First-principles data

According to DFT-PBE, YInAlN3 in Cm, #8 (remark: doubtful) has a harmonic average of the effective mass of holes over crystal directions of 1.917 mₑ. At the DFT-PBE level, Y2In2Sc4Al3GaN12 in C2, #5 shows a harmonic average of the effective mass of holes over crystal directions of 0.475 mₑ and a formation energy referenced to the C2 phases of YInSc2Al2N6 and YInSc2Ga2N6 of -0.923 meV atom⁻¹. According to DFT-PBEsol, ZnSc2O4 in R3m (remark: doubtful) has a harmonic average of the effective mass of holes over crystal directions of 2.442 mₑ. At the r²SCAN+rVV10 level, a two-dimensional (2D) nanosheet of 1T-SnSSe (5 layers) shows a harmonic average of the effective mass of holes over crystal directions of 0.421 mₑ. At the DFT-PBE level, ScInSiGeO7 in P1, #1 shows a harmonic average of the effective mass of holes over crystal directions of 2.142 mₑ, a VRH shear modulus G of 54.76 GPa, a polycrystalline Young's modulus (Hill) of 145.2 GPa, a highest zone-center phonon frequency of the computed cell of 1036 cm^-1, a formation energy referenced to the C2 phases of ScInGe2O7 and ScInSi2O7 of 5.505 meV atom⁻¹ and a ν (Hill average) of 0.326. According to PBEsol+U, CaSnO3 in R-3 (remark: doubtful) has a harmonic average of the effective mass of holes over crystal directions of 2.190 mₑ. According to r²SCAN+D3(BJ), W3MoSeS5Te2 in Pm, #6 has a harmonic average of the effective mass of holes over crystal directions of 0.909 mₑ and a formation energy referenced to the Pm phases of W3MoS6Te2 and W3MoSe6Te2 of 0.162 meV atom⁻¹. At the DFT-PBEsol level, AgInI4 in P2/m, #10 shows a harmonic average of the effective mass of holes over crystal directions of 0.808 mₑ.